Computed values

HSE06 predicts that an aluminum substitutional on silicon (Al_Si) in sinoite (disilicon dinitride oxide) (charge 0, spin 1/2, about C1 symmetry, nucleus: N with 2 Si at 1.68 to 1.70 Å and 1 Al at 1.81 Å, 2.89 Å from the atom with the most spin) has a principal ¹⁴N hyperfine value (smallest in size) of 2.86 MHz, a principal ¹⁴N hyperfine value (middle in size) of 3.03 MHz, a principal ¹⁴N hyperfine value (largest in size) of 11.8 MHz and a core-polarization part of the isotropic ¹⁴N hyperfine coupling of -2.82 MHz.
HSE06 gives Zn on Si's site in beta-Si3N4 [P63/m] (charge 0, spin 1, about Cs symmetry, nucleus: N with 2 Si at 1.74 to 1.75 Å and 1 Zn at 1.95 Å, with the most spin) a principal ¹⁴N hyperfine value (smallest in size) of -3.81 MHz, a principal ¹⁴N hyperfine value (middle in size) of -4.68 MHz, a principal ¹⁴N hyperfine value (largest in size) of 49.3 MHz and a core-polarization part of the isotropic ¹⁴N hyperfine coupling of -18.0 MHz.
HSE06 gives the nickel interstitial (Niᵢ) in gallium(III) nitride (charge +2, spin 1, about C3v symmetry, nucleus: N with 4 Ga at 1.99 to 2.01 Å and 1 Ni at 2.32 Å, 2.32 Å from the atom with the most spin, mean of 3 alike) a principal ¹⁴N hyperfine value (smallest in size) of 6.74 MHz, a principal ¹⁴N hyperfine value (middle in size) of 6.75 MHz, a principal ¹⁴N hyperfine value (largest in size) of 13.0 MHz and a core-polarization part of the isotropic ¹⁴N hyperfine coupling of -1.68 MHz.
HSE06 gives a nitrogen vacancy (V_N) in aluminum nitride (charge +2, spin 1/2, about C3v symmetry, nucleus: N with 4 Al at 1.82 to 1.93 Å, 3.17 Å from the atom with the most spin, mean of 3 alike) a principal ¹⁴N hyperfine value (smallest in size) of 1.56 MHz, a principal ¹⁴N hyperfine value (middle in size) of 1.57 MHz, a principal ¹⁴N hyperfine value (largest in size) of 4.12 MHz and a core-polarization part of the isotropic ¹⁴N hyperfine coupling of -0.73 MHz.